Simulation summary

## WFe2Ir [I-4m2, No. 119]
r2SCAN results
mean Bader charge (W): 0.71 e
mean Bader charge (Fe): 0.26 e
mean Bader charge (Ir): -1.24 e

## Sc2HfC2 [R-3m, No. 166]
r2SCAN results
mean Bader charge (Sc): 1.23 e
mean Bader charge (Hf): 2.04 e
mean Bader charge (C): -2.24 e

## Mg4Ag3In [P4/mmm]
r2SCAN results
mean Bader charge (Mg): 1.55 e
mean Bader charge (Ag): -1.57 e
mean Bader charge (In): -1.47 e

## Sr2LaMn2O7 [I4mm, No. 107]
r2SCAN+U results
mean Bader charge (Sr): 1.61 e
mean Bader charge (La): 2.11 e
mean Bader charge (Mn): 1.89 e
mean Bader charge (O): -1.30 e

## Ba2LuO3Br [P4/nmm, No. 129]
r2SCAN results
mean Bader charge (Ba): 1.53 e
mean Bader charge (Lu): 2.09 e
mean Bader charge (O): -1.45 e
mean Bader charge (Br): -0.79 e

## HfMnGe [P-62m, No. 189]
r2SCAN results
mean Bader charge (Hf): 1.43 e
mean Bader charge (Mn): 0.15 e
mean Bader charge (Ge): -1.58 e

## Sr3CaRu2O9 [P2_1/c, No. 14]
r2SCAN results
mean Bader charge (Sr): 1.63 e
mean Bader charge (Ca): 1.55 e
mean Bader charge (Ru): 2.11 e
mean Bader charge (O): -1.18 e

## TiRhIr4 [Cmmm, No. 65]
r2SCAN results
mean Bader charge (Ti): 1.62 e
mean Bader charge (Rh): -0.27 e
mean Bader charge (Ir): -0.34 e

## Ba2NiCu [R3m, No. 160]
r2SCAN+rVV10 results
mean Bader charge (Ba): 0.74 e
mean Bader charge (Ni): -0.81 e
mean Bader charge (Cu): -0.67 e

## Sc3HfRh2 [Pmc2_1, No. 26]
r2SCAN results
mean Bader charge (Sc): 1.41 e
mean Bader charge (Hf): 1.19 e
mean Bader charge (Rh): -2.71 e

## Tb3MnB7 [Cmcm, No. 63]
r2SCAN results
mean Bader charge (Tb): 1.50 e
mean Bader charge (Mn): 0.65 e
mean Bader charge (B): -0.73 e

## BaAu2Zn6 [P4/mmm, No. 123]
r2SCAN results
mean Bader charge (Ba): 1.32 e
mean Bader charge (Au): -0.94 e
mean Bader charge (Zn): 0.09 e

## CaYCuSe3 [P2_1/m, No. 11]
r2SCAN results
mean Bader charge (Ca): 1.52 e
mean Bader charge (Y): 1.95 e
mean Bader charge (Cu): 0.27 e
mean Bader charge (Se): -1.25 e

## CsLuPo2 [R-3m, No. 166]
r2SCAN+rVV10 results
mean Bader charge (Cs): 0.73 e
mean Bader charge (Lu): 1.76 e
mean Bader charge (Po): -1.25 e

## Dy3S2Cl5 [Pnma, No. 62]
r2SCAN results
mean Bader charge (Dy): 2.08 e
mean Bader charge (S): -1.25 e
mean Bader charge (Cl): -0.75 e

## ThPd6Hg [P4/mmm]
r2SCAN results
mean Bader charge (Th): 1.81 e
mean Bader charge (Pd): -0.32 e
mean Bader charge (Hg): 0.10 e